| Compound | Case | Theory | Remark | Solute trapping energy at the most stable trap site relative to an interstitial site in bulk Mo, negative if trapped [eV] |
|---|---|---|---|---|
| O at the Σ9 (221)[1-10] symmetric tilt grain boundary in bcc Mo | one solute atom per 0.89 nm² | r²SCAN | this method missed its lab check | -2.85 |